Simulation summary

1. HfRhGa₅ in P4/mmm: r2SCAN meta-GGA electronic density of states N(EF) with SO coupling 0.30 per eV per atom
2. Au₂Si in Pna2₁: r2SCAN meta-GGA nearest-neighbour Au–Si distance 2.47 Å
3. ZnBeSe₂ in P4̄m2: r2SCAN meta-GGA ⟨q_Bader⟩(Zn) 0.82 e, ⟨q_Bader⟩(Be) 1.64 e, ⟨q_Bader⟩(Se) -1.23 e
4. Pb₈Cd(BO₃)₆ in R3̄: r2SCAN meta-GGA elastic shear modulus 12.0 GPa, Young's modulus 32.8 GPa, Poisson's ratio 0.37, theoretical density 6.92 g/cm³, B 39.9 GPa, universal elastic anisotropy index 2.0; vs expt.: density = 7.159 g/cm³ (X-ray density)
5. Y₆Ir₂In in Immm: r2SCAN meta-GGA unscreened free-electron (Drude) plasma energy 1.64 eV, minimum Drude plasma frequency over polarization directions 1.53 eV, lowest plasmon energy ħω_pl 12.80 eV, plasmonic figure of merit −ε′/ε″ at 633 nm 0.01, solar energy absorption of an opaque layer 44 %, visible light transmission (VLT) through a 10 nm film 25 %
6. ZnNb₆S₈ in P3̄: r2SCAN meta-GGA reflectance at a wavelength of 450 nm 44 %, reflectance at a wavelength of 550 nm 44 %, reflectance at a wavelength of 633 nm 40 %, reflectance at a wavelength of 650 nm 40 %
7. Ag₆SeCl₁₂ in R3̄: r2SCAN+rVV10 electron occupation of the 4d subshell per silver atom 9.7, normalized first moment of the occupied Ag 4d projected density of states about EF -2.67 eV, electron occupation of the 4p subshell per selenium atom 3.0, electron occupation of the 3p subshell per chlorine atom 5.4, normalized first moment of the occupied Cl 3p projected density of states about EF -2.95 eV
8. NiPd₅Zn₄ in P4/mmm: r2SCAN meta-GGA ρλ figure of merit along the worst transport axis 15.4 ×10⁻¹⁶ Ω m²
9. Rb2CrPu3O12 in C2/m: r2SCAN+U Cr-projected spin moment magnitude from a calculation with spin-orbit coupling 2.24 μ_B, O-projected spin moment magnitude from a calculation with spin-orbit coupling 0.11 μ_B, total spin mag. moment incl. SO coupling 7.81 μB per formula unit
10. Tb3Cu4Si4 in Immm: r2SCAN meta-GGA unscreened plasma frequency 3.15 eV, rms electron group velocity at EF 5.67 ×10⁵ m/s, ρ0λ product 30.0 ×10⁻¹⁶ Ω m², minimum plasma energy ħω_p 2.46 eV, plasma frequency along the direction where it is highest 3.86 eV, product of resistivity and electron mean free path along the most favourable axis 21.8 ×10⁻¹⁶ Ω m²
11. Cu₂FeO₄ in Imma: r2SCAN+U shifted to the HSE06 gap calculated offset of the absorption onset above the band gap 0.21 eV, E_onset (direct absorption, α = 10/μm) 1.80 eV, 589 nm absorption coefficient due to k-conserving transitions 21 per μm, ideal solar cell efficiency η (thickness L = 0.5 μm, direct absorption) 24.8 %
12. TlSr2RuO6 in C2/m: r2SCAN + SOC MAE per unit volume 0.087 MJ/m³, anisotropy energy E_ani 0.074 meV per magnetic atom
13. BaSc₄In₅ in P4/mmm: r2SCAN meta-GGA elastic shear modulus 22.1 GPa, Young's modulus 58.6 GPa, Poisson's ratio 0.33, theoretical density 5.93 g/cm³, B 56.7 GPa, universal elastic anisotropy index 11
14. PrC₆N₉ in Cmcm: r2SCAN meta-GGA nearest-neighbour C–N distance 1.16 Å, nearest-neighbour Pr–N distance 2.54 Å
15. Li2Mg3MnO6 in C2/m: r2SCAN+U site-projected magnetic moment of Mn 2.68 μ_B
16. KSb2 in C2/m: r2SCAN+rVV10 electron occupation of the 3p subshell per potassium atom 6.0, mean energy of the filled potassium 3p states measured from the valence band edge -15.06 eV, electron occupation of the 5s subshell per antimony atom 1.8, mean energy of the filled antimony 5s states measured from the valence band edge -9.17 eV, electron occupation of the 5p subshell per antimony atom 3.5, mean energy of the filled antimony 5p states measured from the valence band edge -2.59 eV
17. NdCoGa in Pnma: r2SCAN meta-GGA mean Bader basin volume V_Bader of Nd 20.6 Å^3, mean Bader basin volume V_Bader of Co 17.4 Å^3, mean Bader basin volume V_Bader of Ga 20.4 Å^3
18. Y₂CrVO₈ in F222: HSE06 hybrid DFT maximum absolute site-projected moment within Cr spheres 0.78 μ_B
19. Bi₄Ti₃O₁₂ in Aea2: r2SCAN meta-GGA nearest-neighbour Ti–O distance 1.77 Å, nearest-neighbour Bi–O distance 2.17 Å
20. LiSb₃O₄Br₂ in Amm2: r2SCAN meta-GGA nearest-neighbour Li–O distance 2.10 Å, nearest-neighbour Sb–O distance 2.15 Å, nearest-neighbour Sb–Br distance 3.29 Å
21. Nb6WGa in Pm-3: r2SCAN meta-GGA reflectance at a wavelength of 450 nm 62 %, reflectance at a wavelength of 550 nm 61 %, reflectance at a wavelength of 633 nm 64 %, reflectance at a wavelength of 650 nm 65 %
22. Y₂MgHfO₆ in R3: r2SCAN shifted to the HSE06 gap E_onset (direct absorption, α = 1/μm) 6.49 eV, calculated offset of the absorption onset above the band gap 0.12 eV, E_onset (direct absorption, α = 10/μm) 6.66 eV, 589 nm absorption coefficient due to k-conserving transitions 0.00 per μm, ideal solar cell efficiency η (thickness L = 0.5 μm, direct absorption) 0.0 %
23. CrMn2Zn in P4/mmm: r2SCAN meta-GGA absorptive part of the interband relative permittivity at 3 eV 13, absorptive part of the interband relative permittivity at 5 eV 7.9
24. ordered W₀.₇₅Mo₂.₂₅Ge in Pm: r2SCAN meta-GGA W 5d projected DOS at the Fermi level (states/eV per W atom) 0.48, Mo 4d projected DOS at the Fermi level (states/eV per Mo atom) 0.57, Ge 4s projected DOS at the Fermi level (states/eV per Ge atom) 0.009, Ge 4p projected DOS at the Fermi level (states/eV per Ge atom) 0.10